Formula  Functional  Valence band offset ΔE_v (positive if lower in the substrate) [eV]  Conduction band offset ΔE_c (positive if lower in the substrate) [eV]
Fm-3m MgO(100) on P-4m2 InGaSb2(001) [zincblende (100)]  r2SCAN+rVV10 with HSE06 band edges  -3.10  3.48